With HSE06, we obtain for an iridium dopant on a hafnium site (IrHf) in m-hafnium(IV) oxide (charge 0, spin 1/2, about C1 symmetry, nucleus: Hf with 7 O at 2.04 to 2.22 Å, 3.18 Å from the atom with the most spin) a spin-up minus spin-down electron count in the atom's Voronoi cell of 0.002 electrons. With PBEsol on HSE06 geometries, we obtain for a beryllium dopant on a silicon site next to a vanadium dopant on a silicon site in 4H-carborundum (P6₃mc) (4H polytype, charge 0, spin 1/2, on the hexagonal site of Si and the quasi-cubic site of Si, about C1 symmetry, nucleus: Si with 4 C at 1.86 to 1.90 Å, 1.86 Å from the atom with the most spin, the 3rd highest in isotropic coupling's size of 3 such) a spin-up minus spin-down electron count in the atom's Voronoi cell of 0.006 electrons.